Crystal & Functional & Band-gap shift per unit pressure [meV/GPa] & Calculated band gap volume deformation potential [eV] & Calculated rate of change of the minimum vertical gap with the natural logarithm of volume [eV] & Bulk modulus (K) [GPa] \\
\hline
cubic CsMgPO$_4$·6H$_2$O & r2SCAN & 138 & -6.91 & -7.20 & 50.2 \\